Calculations on I6PbTe (space group R-3) with HSE06 with spin-orbit coupling yield a valley splitting of the valence edge in HSE06 of 0.000 meV.
With HSE06 with spin-orbit coupling, we obtain for BaHI (space group P-6m2) a valley splitting of the valence edge in HSE06 of 0.000 meV.
Calculations on Ba5F6Sb2Te5 (space group Cm) with HSE06 with spin-orbit coupling yield a valley splitting of the valence edge in HSE06 of 0.000 meV and an excess of the least direct gap over the band gap with spin-orbit coupling in HSE06 of 0.22 eV.
With HSE06 with spin-orbit coupling, we obtain for I6PbSnSr (space group R3m) a valley splitting of the valence edge in HSE06 of 0.000 meV.
Calculations on O6PaSbZn (space group P312) with HSE06 with spin-orbit coupling yield a valley splitting of the valence edge in HSE06 of 72 meV and an excess of the least direct gap over the band gap with spin-orbit coupling in HSE06 of 0.01 eV.
With HSE06 with spin-orbit coupling, we obtain for AgAuTe (space group Cmcm) a valley splitting of the valence edge in HSE06 of 0.000 meV.
Calculations on Ga2H4N2Te11 (space group P1) with HSE06 with spin-orbit coupling yield a valley splitting of the valence edge in HSE06 of 162 meV and an excess of the least direct gap over the band gap with spin-orbit coupling in HSE06 of 0.20 eV.
With HSE06 with spin-orbit coupling, we obtain for ordered In0.5Al0.5PSe4 (space group P222) a valley splitting of the valence edge in HSE06 of 0.000 meV.
Calculations on Li2Te (space group P-43m) with HSE06 with spin-orbit coupling yield a valley splitting of the valence edge in HSE06 of 0.000 meV.
Calculations on CdO6Pb2Te (space group R-3) with HSE06 with spin-orbit coupling yield a valley splitting of the valence edge in HSE06 of 0.000 meV.
With HSE06 with spin-orbit coupling, we obtain for O6Pb2PoTe (space group P2_1) a valley splitting of the valence edge in HSE06 of 68 meV and an excess of the least direct gap over the band gap with spin-orbit coupling in HSE06 of 0.36 eV.